Simulation summary

Formula	Symmetry	System	Functional	Remark	Result
Ir-substituted IrSi(011) (Si-terminated, one Si → Ir, site depth 2.7 Å)	-	crystal axes b, a, c in order of increasing length	rev-vdW-DF2	this method missed its lab check on pure metals; a whole plane shifted sideways, so it may depend on the slab's size; reference state: a whole plane shifted sideways, so it may depend on the slab's size	segregation energy (from the like site 4.5 Å deep, negative if this site is favored) 0.38 eV
SiC	F-43m	O on Si's site at the intrinsic stacking fault on (111), charge 0	r2SCAN (VASP)	not checked against measurements	segregation energy (on the site nearest the fault plane, negative if bound) -0.026 eV; change in the fault energy per 1% of sites (of the Si sites, estimated for a dilute random solution) 0.9 mJ/m²
Au	Fm-3m	Mn on Au's site at the coherent twin boundary on (111)	RPBE on r2SCAN geometries	not checked against measurements	segregation energy (on the site nearest the fault plane, negative if bound) 0.015 eV; segregation energy (on the lowest site near the fault, negative if bound) 0.000 eV
platinum	#225	Pt-site Ge at the (111) ISF	PBEsol on r2SCAN geometries	not checked against measurements	segregation energy (on the site nearest the fault plane, negative if bound) -0.076 eV
titanium	#194	niobium on the titanium sublattice at the γus configuration for (10-10) slip by 1/3[-12-10]	DFT (r2SCAN)	not checked against measurements; this method probably overstates the magnetism	segregation energy (on the site nearest the fault plane, negative if bound) -0.237 eV
In substituting for one Ni atom at a depth of 1.4 Å in Al-terminated NiAl(100)	-	optimized geometry has In off its nominal site	r2SCAN+rVV10 on rescaled rev-vdW-DF2 geometries	the same calculation in rev-vdW-DF2 missed its lab check on pure metals; metastable, as the impurity lies over 1 eV lower away from the site	segregation energy (from the like site 4.3 Å deep, negative if this site is favored) -0.72 eV
molybdenum	#229	chromium on the molybdenum sublattice at the γus configuration for (112) slip by 1/2[11-1]	DFT (r2SCAN)	not checked against measurements; the guest's magnetic state differs between sites	segregation energy (on the site nearest the fault plane, negative if bound) -0.175 eV
substitutional Pd at the Si site 0.6 Å below the Co/Si-terminated CoSi(100) surface	-	-	r2SCAN+rVV10 on rescaled rev-vdW-DF2 geometries	the same calculation in rev-vdW-DF2 missed its lab check on pure metals; the slab may have a lower magnetic state	segregation energy (from the like site 4.4 Å deep, negative if this site is favored) -0.56 eV
Nb replacing one Si atom at a depth of 3.1 Å in Ni-terminated δ-Ni2Si(100)	-	crystal axes b, a, c in order of increasing length	r2SCAN+rVV10 on rescaled rev-vdW-DF2 geometries	the same calculation in rev-vdW-DF2 missed its lab check on pure metals; reference state: metastable, as a structure with a displaced host atom lies lower	segregation energy (from the like site 3.5 Å deep, negative if this site is favored) -0.06 eV
HfN	Fm-3m	O on N's site at the coherent twin boundary through the cations on (111)	DFT (r2SCAN)	not checked against measurements; the reference site may not be converged	segregation energy (on the site nearest the fault plane, negative if bound) -0.055 eV; change in the fault energy per 1% of sites (estimated for a dilute random solution) -1.0 mJ/m²
boron phosphide	#216	helium interstitial at a coherent twin boundary (CTB) lying on (111), rotational twin, defect charge q = 0	r2SCAN (VASP)	not checked against measurements	segregation energy (on the lowest site in the fault, negative if bound) -0.578 eV
InAs	F-43m	Fe on In's site at the intrinsic stacking fault on (111), charge 0	r2SCAN (VASP)	not checked against measurements	segregation energy (on the site nearest the fault plane, negative if bound) -0.007 eV; segregation energy (on the lowest site near the fault, negative if bound) -0.011 eV; change in the fault energy per 1% of sites (of the In sites, estimated for a dilute random solution) -0.5 mJ/m²